Ca3Ag(CO3)4 [C2, #5]
functional: r²SCAN
log moment slope with log volume: 0.21
hydrostatic bulk modulus: 64.7 GPa

BaNi3 [R-3m, #166]
functional: r²SCAN
log moment slope with log volume: 5.77
hydrostatic bulk modulus: 75.2 GPa